First-principles data

When Ru₂Co₁₁NiZn₂ [I4/mmm, tetragonal] is calculated with r2SCAN meta-GGA (remark: doubtful: it includes the strain energy of another functional's geometry), the RuNi₆Zn–RuCo₆Zn mixing energy (P4/mmm endmembers as reference) is 2.283 meV atom⁻¹.